Calculated properties

MgBe₃Cd₂Se₆ (space group P1) was studied in HSE, where its volume equals 22 Å³ per atom.

A Cl atom occupying a B lattice site (site 2 of 4) in beta-B₃Si (1/48 substitution) was studied in r2SCAN+D3(BJ)-ATM, where its substitution energy equals 5.9 eV.

CdHg₄ZnS₆ (space group Cm) was studied in r²SCAN, where its formation energy equals -0.4 eV per atom.

Within r²SCAN, a vanadium atom occupying a Nb lattice site in K₂NbSnO₆ (space group Fm3̄m) (1/4 substitution) is found to have a lattice constant a of 8.039 Å, a mean distance from the doped site to its 6 nearest neighbours of 1.876 Å and a change in volume per atom of -1.619 %.

Within LDA, LiH₃Si₂O₆ (space group Fdd2) (remark: doubtful: it includes the strain energy of another functional's geometry) is found to have a formation energy of -2.4 eV per atom.

Within HSE, AgOF (space group C2/m) (remark: doubtful: it includes the strain energy of another functional's geometry) is found to have a formation energy of -0.4 eV per atom.

a (110)-oriented CuAl₅ surface (space group Pmmm) (11.2 Å thick layer) was studied in GGA-PBEsol, where its calculated band gap equals 0.0 eV.

Within N12, a Zn atom occupying an Au lattice site in Sc₃CoAu₂ (space group P4/mmm) (25% Zn-doped) is found to have a density of states within about 0.4 eV of the Fermi level of 0.796 states/eV per atom, a spin polarisation near the Fermi level of 1.03 % and a largest spin moment on one atom of 0.581 μB.

a (112̄0)-oriented ordered In₀.₇₅Al₀.₂₅As₀.₅Sb₀.₅ surface (space group P3m1) (4.4 Å thick layer) was studied in LDA (remark: doubtful: it includes the strain energy of another functional's geometry), where its surface energy equals 0.4 J/m².

The (101) surface of Ti2VGe2 (space group P4/mbm) (6.2 Å film) was studied in GGA-PBEsol, where its surface energy equals 2.3 J/m².

Within r²SCAN, Sb substituting for Se in NpOSe (space group P4/nmm) (1 in 8) is found to have a substitution energy of 1.2 eV.

Neutral interstitial F in ordered Ba₀.₈Sr₀.₂Te (space group R3̄m) (30-atom host supercell) was studied in r²SCAN, where its calculated widest gap near the Fermi level equals 2.055 eV and its calculated gap between filled and empty levels equals 0.000 eV.

Within GGA-PBEsol, BaBiLiSSe₂ (space group Cmcm) is found to have a formation energy of -1.2 eV per atom.

Within r²SCAN, neutral interstitial F in KBa₂O₆I (space group R3̄) (30-atom simulation cell, with respect to the elemental phases) is found to have a formation energy of -0.5 eV.

An Ag atom occupying a Ti lattice site (next to 12 Co and 4 Ti) in Ti₃NbCo₈ (space group Cm) (1/9 substitution) was studied in HSE, where its density of states within about 0.4 eV of the Fermi level equals 0.858 states/eV per atom.

VCr7 (space group I4/mmm) was studied in HSE, where its density of states within about 0.2 eV of the Fermi level equals 0.418 states/eV per atom.